## SnPAsO6 (No. 149)
PBEsol results
remark: without LO-TO splitting
highest zone-center phonon frequency: 767 cm⁻¹

## Cu6TeSe6 (No. 166)
PBEsol results
remark: without LO-TO splitting
highest zone-center phonon frequency: 215 cm⁻¹

## ScPb (No. 63)
r2SCAN results
remark: without LO-TO splitting
highest zone-center phonon frequency: 202 cm⁻¹

## Ti2WAl9 (No. 69)
PET-OMat-S (machine-learned potential) results
remark: without LO-TO splitting
highest zone-center phonon frequency: 389 cm⁻¹

## L12 Ni3Fe (Pm-3m), -1% uniaxial strain along [110]
PBEsol results
remark: without LO-TO splitting
highest zone-center phonon frequency: 295 cm⁻¹

## TiAgB (No. 63), (100)-plane biaxial strain: -1.2%
r2SCAN results
remark: without LO-TO splitting
highest zone-center phonon frequency: 889 cm⁻¹

## MgCd3Hg2Te6 (P3m1)
PET-OMAD-S (machine-learned potential) results
remark: without LO-TO splitting
highest zone-center phonon frequency: 254 cm⁻¹

## manganese aluminum boride MAB phase, uniaxial strain ε = +1% along [100]
PET-OMat-S (machine-learned potential) results
remark: without LO-TO splitting
highest zone-center phonon frequency: 883 cm⁻¹

## AuCuCoSn (No. 156)
PET-OMat-S (machine-learned potential) results
remark: without LO-TO splitting
highest zone-center phonon frequency: 242 cm⁻¹

## AuCu3O2 (No. 3)
PBEsol results
remark: without LO-TO splitting
highest zone-center phonon frequency: 661 cm⁻¹

## Ga5N4P (No. 160)
PET-MAD-S 1.6 (machine-learned potential) results
remark: without LO-TO splitting
highest zone-center phonon frequency: 692 cm⁻¹

## Sn2GeSi9 (No. 156), uniaxial strain ε = +2.4% along [0001]
r2SCAN results
remark: without LO-TO splitting
highest zone-center phonon frequency: 469 cm⁻¹

## Rh5Au (No. 123)
PET-OMat-S (machine-learned potential) results
remark: without LO-TO splitting
highest zone-center phonon frequency: 220 cm⁻¹

## ordered AlSb0.6As0.4 (No. 8)
r2SCAN results
remark: without LO-TO splitting
highest zone-center phonon frequency: 347 cm⁻¹

## H2HgNCl (Pmma)
MACE-MPA-0+D3(BJ) (machine-learned potential) results
remark: without LO-TO splitting
highest zone-center phonon frequency: 3231 cm⁻¹

## Cd5ZnSSe5 (R3), +1% biaxial strain in the (0001) plane, other dimensions held
HSE06 results
remark: without LO-TO splitting
highest zone-center phonon frequency: 260 cm⁻¹